Crystal	Case	Functional	Remark	Result
a-In-Ga-O (cation ratio In:Ga = 1:5)	O atom (bonded to 3 Ga; 2.58 Å from the defect) at an O vacancy holding one H (charge +1; as H on metal; the missing O was bonded to 4 Ga; nearest metals Ga at 1.9 Å, Ga at 2.1 Å, Ga at 2.5 Å, Ga at 2.7 Å and Ga at 3.0 Å)	HSE06 on r²SCAN geometries	such values missed their lab check; a learned potential made the glass; the structure isn't a minimum in HSE06; includes a lasting rearrangement of the glass	electric quadrupole coupling constant C_Q of the O-17 nucleus 6.30 MHz
Cu substituting for Ni at the Σ7 (321)[-111] symmetric tilt grain boundary in CsCl-type NiAl	3.26 solute atoms per nm²	r²SCAN + Landauer transport	this method missed its lab check on pure metals' clean boundaries; may not be converged	increase in resistance-area product over the clean boundary 0.004 fΩ m²; resistance-area product 0.744 fΩ m²; average electron reflection coefficient 43.8 %; ballistic Landauer conductance per unit area 0.5884 ×10¹⁵ S/m²
vacancy-compensated Ba-doped Pca2₁ Hf0.75Zr0.25O2, Ba on 6.25% of cation sites and vacancies on 3.12% of O sites	stress-free, one quasi-random Hf23Zr7Ba2O62 cell, single domain, axis 1 the long one and 3 along the polarization as counted from fluorite	r²SCAN+rVV10	not checked against measurements	C44 90 GPa; C55 83 GPa; C66 109 GPa
dissociation of Si2H6* into SiH3SiH2* and H* on the Si-terminated (112) surface of tetragonal WSi2 precovered with 9.6 Si/nm²	1.24 nm² cell	harmonic transition-state theory on RPBE//rev-vdW-DF2	the surface itself rearranges; the reactant is unbound in this method, so this means little	log10 k_f(200 °C) in s⁻¹ 9.9; log10 k_f(300 °C) in s⁻¹ 10.2; log10 k_f(400 °C) in s⁻¹ 10.4
bare (110) face of In0.5Ga0.5As	Cl atom (bonded to Hf, and to In of the surface) of intact adsorbed HfCl4, coverage 0.69 per nm²	r²SCAN ΔSCF on r²SCAN+rVV10 geometries	not checked against measurements; the alloy is an ordered stand-in	Cl 2p3/2 core-level shift (CLS) from the line of Cl bound to Hf in gas-phase HfCl4 -1.87 eV; initial-state contribution to the Cl 2p3/2 core-level shift relative to Cl bonded to Hf in gas-phase HfCl4 -0.02 eV; core-hole screening part of the Cl 2p3/2 CLS relative to Cl bonded to Hf in an isolated HfCl4 molecule -1.85 eV
fcc Ir Σ3(111)[1-10] symmetric tilt GB (coherent twin) with Mo solute	1.3 solute atoms per nm²	RPBE	the same calculation in r2SCAN missed its lab check	solute segregation energy from its most stable site in bulk Ir to the most favourable segregation site (negative for exothermic segregation) -0.07 eV
H-terminated Ge(001)-(2×1)	reaction SiH3CH3(g) + H* → SiH2CH3* + H2(g) (exchange with a surface group; the two bonds swap partners) at a surface Sn atom next to Ge, 2.56 nm² cell	transition-state theory on rev-vdW-DF2//r²SCAN+rVV10	not checked against measurements; a lower path may exist	log10 r (r in s⁻¹ per free site), from the gas phase at 1 Torr and 300 °C -12.9; log10 r (r in s⁻¹ per free site), from the gas phase at 1 Torr and 400 °C -10.6; log10 r (r in s⁻¹ per free site), from the gas phase at 1 Torr and 500 °C -8.8; log10 of the surface reaction rate constant in s⁻¹, starting from the adsorbed state, at 300 °C -4.5; log10 of the surface reaction rate constant in s⁻¹, starting from the adsorbed state, at 400 °C -2.0; log10 of the surface reaction rate constant in s⁻¹, starting from the adsorbed state, at 500 °C -0.1
Pt(111) (clean surface)	ordered monolayer of the phosphonic acid C6H7O3P (R-PO(OH)2 → RPO3* + H2, R = phenyl), 5 molecules per nm², 2 per cell	rev-vdW-DF2	this kind of calculation missed its lab check; such changes were mostly too negative	work function difference (coated minus uncoated) -1.93 eV
a-In-Zn-O (cation ratio In:Zn = 1:2)	In atom (bonded to 4 O; 3.87 Å from the defect) at an O vacancy with one H 2.4 Å away (charge -1; as H on metal; the missing O was bonded to 2 In and 2 Zn; the metals nearest to the vacant site are In at 1.8 Å, Zn at 2.2 Å, In at 2.4 Å, Zn at 2.4 Å and Zn at 3.5 Å)	r2SCAN	such values missed their lab check, which had only other elements; a learned potential made the glass; it may ionize in a larger cell; metals trap two of the electrons, and in HSE06 such forms are almost never as stable as charge +1	¹¹⁵In quadrupolar coupling constant C_Q 238 MHz; EFG asymmetry parameter η 0.22
near-interfacial H_i defect in an a-La2O3/a-SiO2 stack	4.0 Å into the amorphous La2O3 from interface 1, bonded to 1 O at charge +2, bonded to 2 La at charge -1	HSE06	one site in one model; the H stays a proton, with its electrons on the stack's own atoms; not converged with the cell's size; a charge may be bound only by the small cell; its depth differs with its charge; this method missed its lab check	effective U for charge state +1 3.37 eV
amorphous multicomponent oxide with In, Ga and Zn cations in a mole ratio of 1:1:2	In atom (with a share of the trapped electrons; neighbours O at 2.10, 2.19, 2.20 and 2.30 Å; nearest metal Zn at 2.87 Å; 1.86 Å from the defect) at an O vacancy (charge 0; the missing O was bonded to 1 In, 1 Ga and 2 Zn; nearest metals Zn at 1.8 Å, In at 1.9 Å, Zn at 1.9 Å, Ga at 2.5 Å and Zn at 3.4 Å)	HSE06 ΔSCF on r²SCAN geometries	not checked against measurements; a learned potential made the glass	ΔBE(In 3d) relative to the In mean in the defect-free film -0.06 eV
rock-salt magnesium monoxide	Cu substituting for Mg (Cu_Mg), net spin 2 μB at charge +1 and 1 μB at charge 0	DD-r²SCAN + one-dimensional multiphonon theory with HSE06 coupling	other routes probably dominate; such values missed their lab check badly, and real capture can be far faster	hole capture cross section by direct multiphonon emission at 300 K for the defect in charge state 0 6.6e-21 cm²